Calculated properties

Within GGA-PBE, monoclinic HfO2 (P21/c) (+1.5% biaxial strain in the (001) plane) is found to have a mean in-plane normal stress in the tension-positive convention of 5.842 GPa. Within DFT-LDA, Ni2CuSn (F-43m) is found to have a formation energy of -0.03 eV atom⁻¹. layered Li2MnO3 (C2/m) (-0.8% uniaxial strain along [010]) was studied in DFT-LDA, where its total magnetic moment per atom equals 0.00 μB/atom. Within revPBE, SiO2 (P6522) (remark: doubtful: it includes the strain energy of another functional's geometry) is found to have a formation energy of -2.66 eV atom⁻¹. In the lab, SiO2 (alpha quartz, P3121) shows a formation enthalpy of -910.94 kJ/mol. WS2 (P63/mmc) (+1% biaxial strain in the (0001) plane) was studied in GFN1-xTB (tight binding), where its E(ε) − E(0) equals 2.480 meV per atom and its mean in-plane normal stress in the tension-positive convention equals 2.295 GPa. Within r²SCAN, Ru2NbVN4 (Cm) is found to have a calculated E_gap of 0.00 eV. Ga2AlP3 (I-4m2) (+1.5% biaxial strain in the (001) plane) was studied in GGA-PBEsol, where its calculated Eg (direct) equals 1.460 eV. Within GGA-PBEsol, CsHClF (Ima2) (-0.5% biaxial strain in the (010) plane) is found to have a cell length a of 8.284 Å, a lattice parameter b of 6.934 Å, a c lattice constant of 6.656 Å, a D_calc of 3.273 g/cm3, a mean nearest-neighbour distance of 1.749 Å and a distance from fluorine to the closest atom in its first coordination shell of 1.030 Å.